- cyclo[C(CH3)CH2CH2CH2CH]* on Si-terminated PtSi(011) (lattice axes b < a < c): RPBE//rev-vdW-DF2 (remark: the same calculation in rev-vdW-DF2 missed its lab check) adsorption energy E_ads (negative = bound) -0.64 eV, energy of formation from CH4(g) and H2(g) 5.34 eV
- a-InGaZnO4 obtained at a quenching rate of 270 K ps⁻¹, O atom (bonded to 1 Ga and 3 Zn at 1.89 to 2.10 Å), defect-free, melt-quenched sample 8: r2SCAN with semicore states (remark: such values missed their lab check; a learned potential made the glass) C_Q(¹⁷O) -1.55 MHz
- oxidation of the Si–H bond in SiF3-H by HO2⁻ in water, with 3 extra water molecules treated explicitly, 1 mol L⁻¹ etchant, oxidation via a multistep mechanism: ωB97M-V/SMD//B3LYP-D4 (remark: this method missed its lab check; probably too high, as this functional overestimates saddles with a long O-O bond) ΔG‡ of TS2 measured from the separated reactants at 25 °C (H–O formation with Si–H and O–O scission) 14.8 kJ/mol
- am-SiO2 with a surface OH concentration of 4.1 per nm², C atom (in CH2O; bonded to 2 H and O, and to O of the surface) of reacted HCHO (inserted into a surface Si-O bond), adsorbed at a surface density of 0.69 × 10¹⁴ per cm²: r2SCAN ΔSCF on r2SCAN+rVV10 geometries (remark: its lab check passed, but had no case like this; one small patch, and a learned potential made the glass; the surface is metastable, as it has a lower form; other products may be lower) C 1s core-level binding energy (CLBE, from the surface's pre-adsorption vacuum level, aligned to one measured peak) 294.39 eV
- gas-phase dissociative ionization e⁻ + HfCp → Hf + Cp⁺ + 2 e⁻: ωB97M-V//ωB97X-D3(BJ) (remark: not checked against measurements; an atom's spin-orbit lowering may be too small) thermodynamic energy threshold E_thr at 0 K 12.52 eV
- amorphous mixed oxide of indium, gallium and zinc in the atomic proportions 10:1:1, O atom (neighbours In at 2.06 Å (which has 5 O), In at 2.11 Å (5 O), In at 2.11 Å (6 O); 2.98 Å from the defect) at an O vacancy holding one H (charge +1; as H on metal; the missing O was bonded to 4 In; nearest metals In at 2.1 Å, In at 2.2 Å, In at 2.3 Å, In at 2.6 Å and In at 3.5 Å): DFT-r2SCAN (remark: such values missed their lab check; a learned potential made the glass) C_Q(¹⁷O) 5.46 MHz, asymmetry parameter of the nuclear quadrupole interaction 0.66
- the aqueous cleavage of the Si-Si bond of Si(SiH3)3-SiH3 (a cluster model of silicon) by F⁻, 3 further explicit waters, etchant at 1 mol/L, direct path with no adduct: LC-ωPBE-D3(BJ)/SMD//B3LYP-D4 (remark: this method missed its lab check) Gibbs free energy of activation ΔG‡ at 25 °C for the greatest climb from the reactants or any previously reached minimum 153.9 kJ/mol, log₁₀(k_TST/s⁻¹) per bond (25 °C, [etchant] = 1 M) -14.2
- amorphous mixed oxide of indium, gallium and zinc in the atomic proportions 1:1:4, O atom (neighbours Ga at 1.85 Å (which has 3 O), Ga at 1.90 Å (4 O), In at 2.14 Å (5 O); 2.93 Å from the defect) at an O vacancy holding one H (charge -1; as H on metal; the missing O was bonded to 1 Ga and 3 Zn; nearest metals Ga at 1.7 Å, Zn at 2.0 Å, Zn at 2.5 Å, Zn at 2.6 Å and Zn at 3.3 Å): LAK on r2SCAN geometries (remark: such values missed their lab check; a learned potential made the glass; it may ionize in a larger cell; metals trap two of the electrons, and in HSE06 such forms are almost never as stable as charge +1; includes a lasting rearrangement of the glass) C_Q(¹⁷O) 4.73 MHz, asymmetry parameter of the nuclear quadrupole interaction 0.36
- bare NiAl(110), surface Ni atom (bonded to 6 Al and 3 Ni, and to C of the adsorbate; level with the adsorbate-free surface's top heavy atom) beside intact adsorbed acetone, coverage 1.08 per nm²: RPBE ΔSCF on r2SCAN+rVV10 geometries (remark: its lab check passed, but had no case like this) BE(Ni 2p3/2) relative to the Fermi edge with single-line experimental calibration 852.88 eV, Ni 2p3/2 relative binding energy (substrate line set to zero) 0.00 eV
- gaseous Co(NH2), name: amidocobalt: PBE0-D3(BJ)//ωB97X-D3(BJ) (remark: not checked against measurements) vertical ionization potential 7.34 eV, IE_ad 7.18 eV, VEA 0.88 eV, electron affinity (adiabatic) 0.93 eV, vertical detachment energy of the anion 0.94 eV
- adsorbate-free Co (0001) facet, surface Co atom (bonded to 9 Co, and to S of the adsorbate; level with the adsorbate-free surface's top heavy atom) beside reacted thiophene (rearranged), adsorbed at a surface density of 1.19 × 10¹⁴ per cm²: r2SCAN ΔSCF on r2SCAN+rVV10 geometries (remark: its lab check passed, but had no case like this; its calibration, in a metal, may not carry over; other products may be lower; about the mean of a spin-split line) BE(Co 2p3/2) relative to the Fermi edge with single-line experimental calibration 778.38 eV
- a free-standing (11-20) film of 6 cation layers cut from α (corundum, R-3c) Al2O3, indexed on a 4.8 × 4.8 × 13.0 Å cell, with 1 × (O replaced by 2 F) on each face per 36 Å² cell: r2SCAN+rVV10 (remark: not checked against measurements) interlayer spacing between cation layers 1 and 2 (numbered from the surface, averaged over both faces) 2.366 angstrom, interlayer spacing between cation layers 2 and 3 (numbered from the surface, averaged over both faces) 2.374 angstrom, interlayer spacing between cation layers 3 and 4 (numbered from the surface, averaged over both faces) 2.375 angstrom
- amorphous In-Ga-Zn oxide (In:Ga:Zn = 1:4:1), O atom (bonded to 4 Ga; to 3 Ga without the defect; 2.08 Å from the defect) at an O vacancy (charge +2; the missing O was bonded to 3 Ga; nearest metals Ga at 1.8 Å, Ga at 2.1 Å, Ga at 2.3 Å, In at 2.8 Å and Ga at 3.3 Å): LAK on r2SCAN geometries (remark: such values missed their lab check; a learned potential made the glass; includes a lasting rearrangement of the glass) C_Q(¹⁷O) -1.57 MHz
- H/Ge(110) surface, H-covered everywhere but the reaction site, reaction SiH2Cl2(g) → SiHCl2* + H* (dissociative adsorption) at two bonded surface atoms (bare Ge and bare Ge), surface supercell of 1.36 nm²: RPBE//r2SCAN+rVV10 (remark: not checked against measurements) pre-reaction adsorption energy, negative when bound 0.25 eV, reaction energy from separated reactants to product -0.66 eV
- reaction H2O2 + SiH2(OH)(SnH3) → H2O + SiH2(OH)(OSnH3) in aqueous solution, pure water as a continuum only, non-dissociated solutes at 1 mol/L: DLPNO-CCSD(T)/CBS//B3LYP-D4 plus ωB97M-V/SMD solvation (remark: checked against only a few measurements) Gibbs free energy change for the reaction at 25 °C -470.6 kJ/mol
- polar Pca2₁ phase of Hf0.5Zr0.5O2 with 3.12 cat.% Ca and compensating vacancies on 1.56% of O sites, (111)-oriented film at -3% biaxial strain, single Zr16Hf15CaO63 special quasirandom structure: r2SCAN+rVV10 mass per unit volume 8.258 g/cm3, effective phonon frequency of the polar modes 312 cm⁻¹
- YNi2Si2 (space group I4/mmm), (111) top surface, current in that plane and perpendicular to [1-10], single crystal with fully diffuse surfaces: r2SCAN + a Boltzmann size-effect model (remark: not checked against measurements; its bulk resistivity comes from a calculation that missed its lab check) electrical resistivity at T = 295 K for a square cross-section interconnect line with 5 nm width 26.9 micro-ohm cm, electrical resistivity at T = 295 K for a square cross-section interconnect line with 10 nm width 19.5 micro-ohm cm, electrical resistivity at T = 295 K for a square cross-section interconnect line with 20 nm width 15.9 micro-ohm cm
- reaction ScCp3(g) + 3 Al(C2H5)3(g) → Al3Sc(s) + 3 CpH(g) + 9 C2H4(g) + 3 H2(g): rev-vdW-DF2 (remark: this method missed its lab check, putting depositions too far uphill) reaction energy (electronic) 9.37 eV, reaction free energy at 200 °C with each gas at 1 bar 1.23 eV, reaction free energy at 300 °C with each gas at 1 bar -0.23 eV, reaction free energy at 400 °C with each gas at 1 bar -1.66 eV
- perovskite SrTiO3 with 1 Ca for Sr in 8 formula units, stress-free, space group P1, pseudocubic axes a ≤ b ≤ c: DFT-PBEsol (remark: not checked against measurements; functionals disagree on whether it's polar; the cell is polar, so this may be a frozen ferroelectric's response; omits the quantum motion that keeps real SrTiO3 non-polar; includes local shifts around the defects) P_ionic from formal oxidation states 12.3 μC/cm²
- Mo(N2) → Mo + N2 (gas phase): ωB97M-V//ωB97X-D3(BJ) (remark: not checked against measurements) BDE(0 K) -0.02 eV
- β-trisilicon tetranitride, Mg–vacancy defect pair (MgSi–VN), charge 0, spin 1/2, on the N site with 3 Si at a mean 1.73 Å, about Cs symmetry, nucleus: Si with 3 N at 1.69 Å, with the most spin: r2SCAN on HSE06 geometries (remark: this charge is never the stable one; the isotropic part lacks core polarization) Fermi-contact hyperfine coupling a for silicon-29 -169 MHz, anisotropic ²⁹Si hyperfine constant b (A∥ = a + 2b) -20.6 MHz
- adsorbed layer of C atoms on Ni(111), A = 0.85 nm²: RPBE//rev-vdW-DF2 (remark: not checked against measurements; the surface itself rearranges) mean formation energy per adsorbate at 9.4 per nm², against CH4(g) and H2(g) 2.04 eV
- bare (0001) face of ruthenium, reaction Ru(PhEt)(Et-chd) → Ru(PhEt)* + Et-chd* (Ru(PhEt)(Et-chd) = (1-ethyl-1,4-cyclohexadiene)(ethylbenzene)ruthenium) at a full inhibitor layer of bis(dimethylamino)dimethylsilane (bound by SiMe2(NMe2)2 → SiC6H17N2* + ½ H2; 1.9 per nm²), supercell area of 1.57 nm²: r2SCAN+rVV10 (remark: not checked against measurements; a spectator ligand has slipped on or left its metal; the inhibitors move aside, over an unknown barrier) adsorbed-product state energy with respect to the isolated reactants -0.38 eV
- CH2C(O)CC(CH)O adsorbed on the Mo(110) surface: optB88-vdW//rev-vdW-DF2 (remark: the same calculation in rev-vdW-DF2 missed its lab check) reaction energy to form it from the gases CH4, H2O and H2 4.16 eV